PbP3 (R-3m, No. 166) | r2SCAN+rVV10 | density: 5.40 g cm⁻³ | E_compound − E_competing phases: 44 meV atom⁻¹ | E_coh per atom: 3.43 eV per atom | N(E_F): 0.25 per eV per atom
Mn2Nd2Ca2O9 (P321, No. 150) | HSE06 | density: 5.52 g cm⁻³ | E_compound − E_competing phases: 31 meV atom⁻¹
Dion–Jacobson potassium calcium niobate (P21/m, No. 11) | r²SCAN | density: 4.20 g cm⁻³ | E_compound − E_competing phases: 10 meV atom⁻¹ | E_coh per atom: 6.35 eV per atom
CoSbSe (P213, No. 198) | r2SCAN+rVV10 | density: 8.06 g cm⁻³ | E_compound − E_competing phases: 20 meV atom⁻¹ | E_coh per atom: 3.80 eV per atom; vs measured: CoSbSe (marcasite type, Pnnm): density 7.68 g/cm³ (298 K, X-ray density)